[binary-encounter-Bethe (BEB) theory on G0W0 levels//ωB97X-D3(BJ)] gaseous TeH(SiH3), name: hydrido(silyl)tellurium (remark: not checked against measurements): 10 eV total electron ionisation (EI) cross-section = 0.455 Å², 12 eV total electron ionisation (EI) cross-section = 1.31 Å², 15 eV total electron ionisation (EI) cross-section = 3.21 Å², 20 eV total electron ionisation (EI) cross-section = 6.00 Å², 30 eV total electron ionisation (EI) cross-section = 9.31 Å², 50 eV total electron ionisation (EI) cross-section = 10.9 Å²
[HISS] rutile titania in P4_2/mnm, No. 136, Pd substituting for Ti (Pd_Ti), net spin 0 μB at charge 0 and 1 μB at charge -1 (remark: depends on the cell's size; such barriers missed their lab check, and real ones can be far lower): height of the crossing point above the initial-state minimum in the configuration coordinate diagram, electron capture at q = 0 = 0.19 eV, electron capture barrier from Marcus theory (initial charge state 0) = 0.14 eV
[r²SCAN] non-crystalline In-Zn oxide of metal composition In:Zn = 1:2, O atom (bonded to 2 In and 2 Zn; 3.45 Å from the defect) at interstitial H (charge +1; as a hydroxyl; nearest metals Zn at 2.2 Å, In at 2.5 Å, In at 2.7 Å, Zn at 2.8 Å and Zn at 2.9 Å) (remark: not checked against measurements; a learned potential made the glass; without the cell's charged background, about 0.2 eV higher per unit of positive charge; with the core hole its sign may differ): initial-state ΔBE(O 1s) vs. the O mean in the defect-free film = -0.04 eV, initial-state chemical shift of the O 1s XPS binding energy from the same atom's defect-free value = -0.04 eV
[r2SCAN+rVV10] HfO2:(Y,Nb) in the polar Pca2₁ phase, on 6.25% and 6.25% of cation sites respectively, (001) film at -2% biaxial strain, one quasi-random Hf28Y2Nb2O64 cell, uniform polarization reversal with the polar and spacer layers swapping roles: mean anion displacement relative to the cations = 0.600 Å, mean effective charge of an anion over its switching displacement = -2.03 e